Simulation summary

PBEsol+DMFT predicts that CdI2-type VI2 (-1.5% uniaxial strain along [1-100]) has a largest long-lived d-shell local moment in the paramagnetic state of 3.022 μ_B and a largest instantaneous d-electron local moment of 3.115 μ_B.
DFT-r2SCAN gives Ba2ScO3 [Immm] (-0.75% uniaxial strain along [001]) a calculated bandgap of 0.00 eV.
DFT-PBEsol predicts that ScZnIn2 [P4/mmm] has an elastic stiffness coefficient c13 of 48.05 GPa, an elastic stiffness coefficient c33 of 133.6 GPa, an elastic stiffness coefficient c44 of 50.82 GPa, an unscreened plasma energy averaged over polarisation directions of 5.273 eV, an unscreened plasma energy in the basal plane of 5.263 eV and a Drude plasma energy ħω_p along the c axis of 5.292 eV.
DFT-PBEsol predicts that MgRaPH [P3m1] (on the lattice of RaMgAsH) has a lowest q = 0 optical phonon frequency ν_opt (minus sign if imaginary) of 111.2 cm⁻¹.
r²SCAN+D4 gives LiAgK2TeSe [I2_12_12_1] a calculated min. direct gap of 1.714 eV.
DFT-r2SCAN predicts that CrNb5 [Cmmm] has an atomic volume of 17.0 A^3/atom.
DFT-r2SCAN gives InAuTe4 [C2/m] a ΔHf of -0.16 eV/atom.
PET-OMAD-S (machine-learned potential) predicts that MgCdS2 [P4/mmm] (on the lattice of MgCdSe2) (remark: without LO-TO splitting) has a highest Γ-point phonon frequency of 213 cm⁻¹.
SevenNet-0 (machine-learned potential) predicts that Zn2AgMg [P4/mmm] has a GH of 9.77 GPa, a Young's modulus (Voigt–Reuss–Hill average) of 27.82 GPa, an elastic stiffness coefficient c11 of 67.56 GPa, an elastic stiffness coefficient c12 of 57.18 GPa, an elastic stiffness coefficient c13 of 52.28 GPa and an elastic stiffness coefficient c33 of 87.79 GPa.
TM predicts that RuNiLaSi2 [I-4m2] has a ΔHf of -0.85 eV/atom.
vdW-DF3-opt1 gives Mg2PdO4 [Cmmm] a lowest q = 0 optical phonon frequency ν_opt (minus sign if imaginary) of 163.7 cm⁻¹.
DFT-PBEsol predicts that GaNbO4 [F-43m] has a GH of 17.14 GPa, a Young's modulus (Voigt–Reuss–Hill average) of 48.40 GPa, an elastic stiffness coefficient c11 of 105.4 GPa, an elastic stiffness coefficient c12 of 84.15 GPa and an elastic stiffness coefficient c44 of 23.60 GPa.
TPSS predicts that Ni2TaMg [P4/mmm] has an atomic volume of 14.8 A^3/atom.
DFT-HSE06 predicts that Be4Mg2S3Se3 [P3m1] has a ΔHf of -1.13 eV/atom.
r²SCAN+D3(BJ) predicts that ZnN6 [P2_1/c] (+1% biaxial strain in the (001) plane) has an atomic volume of 13.6 A^3/atom.
MS0 predicts that Al3AgTi2 [P3m1] has a ΔHf of -0.15 eV/atom.
SevenNet-l3i5 (machine-learned potential) predicts that NaLaSn2O6 [R3] has a lowest q = 0 optical phonon frequency ν_opt (minus sign if imaginary) of 54.24 cm⁻¹.
r²SCAN+D3(BJ) predicts that WMo3S12 [P4] has a hole eff. mass (directional harmonic avg.) of 2.297 mₑ and a highest Gamma-point phonon wavenumber of the calculated cell of 565.4 cm⁻¹.
DFT (LDA) predicts that Mn2FePb [P4/mmm] (remark: doubtful: it relaxed to a cell whose proportions differ from the given one's by over 8%) has a net spin moment of 1.47 μB/atom.
DFT-r2SCAN predicts that Zr3MoW2Si3 [Amm2] (remark: doubtful) has an EPC constant λ of 1.060 and an electron MFP at 300 K of 1.315 nm.
DFT-PBEsol predicts that Li3SbS4 [P-43m] (+1% biaxial strain in the (001) plane) (remark: without LO-TO splitting) has a highest Γ-point phonon frequency of 398 cm⁻¹.
DFT-PBEsol predicts that NbSnGe2 [Pmc2_1] has a lowest q = 0 optical phonon frequency ν_opt (minus sign if imaginary) of 63.36 cm⁻¹.
PET-MAD-S 1.6 (machine-learned potential) gives Pd4Te [P-42_1c] an elastic stiffness coefficient c44 of 30.94 GPa, a highest Gamma-point phonon wavenumber of the calculated cell of 217.9 cm⁻¹, a ν (Hill average) of 0.402, a longitudinal wave velocity of the polycrystalline aggregate of 4.042 km/s, a shear sound speed (polycrystalline) of 1.637 km/s and a ΘD (elastic) of 214.1 K.
HSEsol predicts that Ag2YMg [P4/mmm] has a calculated bandgap of 0.00 eV.